DFT results

## slab of Si(001) with an otherwise unterminated 2×1 surface, loss peak (mostly the symmetric Si-H stretch of SiH2 bonded to two Si) in the infrared difference spectrum (after less before, reacting groups only, field normal to the surface, 20 cm-1 line width) of the step SiH2* → Si* + H2(g) (bridging the two atoms of one dimer (Si and Si)), 2.4 nm² cell
r2SCAN+rVV10 results
remark: not checked against measurements; the product may have lower forms
IR intensity loss per cell (equivalent single line of the same peak height): 33 km/mol

## aqueous SiF3-NHCH3 + H3PO4 reaction (Si–N cleavage, SiCN cluster model), 3 further explicit waters, etchant at 1 mol/L, associative path
LC-ωPBE-D3(BJ)/SMD//B3LYP-D4 results
remark: this method missed its lab check; no saddle was found, so a constrained structure stands in for it
ΔG of TS1 for Si-O bond formation at 25 °C with respect to the separate reactants: 35.3 kJ/mol

## indium gallium zinc oxide (P2/m, #10), cobalt-on-gallium substitution (Co(Ga)), Ga and Zn ordered in rows, charge -1, spin 3/2, about Cs symmetry, nucleus: O with 2 Zn at 1.94 Å, 1 Co at 2.00 Å and 1 Ga at 2.01 Å, 2.0 Å from the atom with the most spin
PBEsol on HSE06 geometries results
isotropic ¹⁷O HFCC: -14.0 MHz
axial component of the ¹⁷O hyperfine tensor, (A∥ − A_iso)/2: -3.39 MHz
¹⁷O quadrupolar coupling constant CQ: 0.95 MHz
spin-up minus spin-down electron count in the atom's Voronoi cell: 0.091 electrons

## hydroxylated hexagonal La2O3(0001) (10.0 OH/nm²), surface O atom (bonded to H and La, and to Ta of the adsorbate; donating an H bond to O; 0.3 Å above the adsorbate-free surface's top heavy atom) beside the adsorbed product of the step O-Ta(NMe2)4* + H2O → O-Ta(NMe2)3(OH)* + HNMe2 (earlier: Ta(NMe2)5 binds at O-H and loses NMe2 as HNMe2), coverage 0.83 per nm²
HSE06 ΔSCF on r2SCAN+rVV10 geometries results
remark: its lab check passed, but had no case like this; one of several forms of this termination; the surface is metastable, as it has a lower form; the substrate's O line converged slowly; the product may have lower forms; a little less sure, as it converged slowly
XPS chemical shift of O 1s from the substrate component: 2.29 eV